DFT results

Compound; System; Theory; Remark; Result
amorphous InGaZnO4 quenched at 270 K/ps; O atom (bonded to 2 In and 2 Ga at 1.89 to 2.21 Å), pristine, quenched model 4; r2SCAN with semicore states; "such values missed their lab check; a learned potential made the glass"; quadrupole coupling C_Q of ¹⁷O -0.91 MHz
amorphous In-Ga-Zn oxide (In:Ga:Zn = 1:1:4); "O atom (bonded to 3 In and 1 Zn; 3.44 Å from the defect) at interstitial H (charge -1; as a hydroxyl; nearest metals In at 2.4 Å, Zn at 2.5 Å, In at 2.6 Å, Zn at 2.6 Å and Ga at 3.5 Å)"; HSE06 on r2SCAN geometries; "such values missed their lab check; a learned potential made the glass; it may ionize in a larger cell; metals trap two of the electrons, and in HSE06 such forms are almost never as stable as charge +1"; quadrupole coupling C_Q of ¹⁷O 2.05 MHz
amorphous indium-gallium oxide (1:1 In:Ga); "O atom (bonded to 3 In and 1 Ga; 3.10 Å from the defect) at an O vacancy holding one H (charge +1; as H on metal; the missing O was bonded to 2 In and 2 Ga; nearest metals In at 2.2 Å, Ga at 2.4 Å, Ga at 2.4 Å, In at 2.8 Å and Ga at 3.4 Å)"; r2SCAN meta-GGA; "such values missed their lab check; a learned potential made the glass"; "quadrupole coupling C_Q of ¹⁷O -2.93 MHz; field-gradient asymmetry η 0.77"
a-In–Ga–Zn–O with cation ratio In:Ga:Zn = 1:4:1; "O atom (bonded to 2 Ga and 1 Zn; 2.69 Å from the defect) at an O vacancy (charge +2; the missing O was bonded to 1 In and 2 Ga; nearest metals Ga at 1.7 Å, Ga at 2.1 Å, In at 2.8 Å, Zn at 3.0 Å and Ga at 3.4 Å)"; HSE06 on r2SCAN geometries; "such values missed their lab check; a learned potential made the glass"; quadrupole coupling C_Q of ¹⁷O 5.13 MHz
a-In–Ga–Zn–O with cation ratio In:Ga:Zn = 2:1:2; O atom (bonded to 1 In and 2 Ga at 1.86 to 2.35 Å), pristine, quenched model 2; r2SCAN with semicore states; "such values missed their lab check; a learned potential made the glass"; quadrupole coupling C_Q of ¹⁷O -2.84 MHz
a-In–Ga–Zn–O with cation ratio In:Ga:Zn = 2:1:1; "O atom (bonded to 1 In, 1 Ga and 2 Zn; 2.99 Å from the defect) at an O vacancy (charge 0; the missing O was bonded to 3 In and 1 Zn; nearest metals Zn at 1.7 Å, In at 1.8 Å, In at 2.2 Å, In at 2.6 Å and Zn at 3.5 Å)"; r2SCAN meta-GGA; "such values missed their lab check; a learned potential made the glass; the sign means little, as η is near 1"; "quadrupole coupling C_Q of ¹⁷O 2.61 MHz; field-gradient asymmetry η 0.90"
amorphous In-Ga-Zn oxide (In:Ga:Zn = 1:2:1); "O atom (bonded to 2 Ga and 2 Zn; 3.61 Å from the defect) at interstitial H (charge -1; as H on metal; nearest metals Ga at 1.7 Å, Zn at 1.7 Å, Ga at 2.5 Å, Zn at 2.7 Å and Ga at 3.0 Å)"; r2SCAN meta-GGA; "such values missed their lab check; a learned potential made the glass; usually not the lowest form at this charge; includes a lasting rearrangement of the glass; the sign means little, as η is near 1"; "quadrupole coupling C_Q of ¹⁷O 3.78 MHz; field-gradient asymmetry η 0.94"
amorphous indium-gallium oxide (3:1 In:Ga); "O atom (bonded to 2 In and 1 Ga; 3.44 Å from the defect) (the lower in coupling of 2 such) at an O vacancy (charge 0; the missing O was bonded to 1 In and 2 Ga; nearest metals Ga at 2.0 Å, In at 2.0 Å, Ga at 2.7 Å, Ga at 3.2 Å and In at 3.5 Å)"; r2SCAN meta-GGA; "such values missed their lab check; a learned potential made the glass"; "quadrupole coupling C_Q of ¹⁷O 4.09 MHz; field-gradient asymmetry η 0.27"
amorphous gallium-zinc oxide (2:1 Ga:Zn); "O atom (bonded to 2 Ga; 1.45 Å from the defect) at interstitial H (charge +1; as a hydroxyl; nearest metals Ga at 2.2 Å, Ga at 2.3 Å, Ga at 2.6 Å, Ga at 2.8 Å and Ga at 3.4 Å)"; HSE06 on r2SCAN geometries; "such values missed their lab check; a learned potential made the glass"; quadrupole coupling C_Q of ¹⁷O -5.32 MHz
a-In–Ga–Zn–O with cation ratio In:Ga:Zn = 3:1:1; O atom (bonded to 3 In and 1 Zn at 2.10 to 2.40 Å), pristine, quenched model 4; HSE06 on r2SCAN geometries; "such values missed their lab check; a learned potential made the glass"; quadrupole coupling C_Q of ¹⁷O 3.61 MHz
amorphous In-Zn oxide (In:Zn = 1:3); O atom (bonded to 1 In and 3 Zn at 1.91 to 2.11 Å), defect-free, quenched sample 4; r2SCAN with semicore states; "such values missed their lab check; a learned potential made the glass"; quadrupole coupling C_Q of ¹⁷O -1.19 MHz
a-In–Ga–Zn–O with cation ratio In:Ga:Zn = 1:3:2; O atom (bonded to 1 In and 2 Ga at 1.83 to 2.19 Å), pristine, quenched model 4; r2SCAN meta-GGA; "such values missed their lab check; a learned potential made the glass"; "quadrupole coupling C_Q of ¹⁷O 5.61 MHz; field-gradient asymmetry η 0.56"
a-In–Ga–Zn–O with cation ratio In:Ga:Zn = 10:1:1; "O atom (bonded to 4 In; 3.29 Å from the defect) at an O vacancy holding one H (charge -1; as H on metal; the missing O was bonded to 3 In and 1 Zn; nearest metals In at 1.7 Å, In at 2.0 Å, In at 2.3 Å, In at 3.5 Å and In at 3.9 Å)"; r2SCAN meta-GGA; "such values missed their lab check; a learned potential made the glass; it may ionize in a larger cell; metals trap two of the electrons, and in HSE06 such forms are almost never as stable as charge +1"; "quadrupole coupling C_Q of ¹⁷O -2.48 MHz; field-gradient asymmetry η 0.59"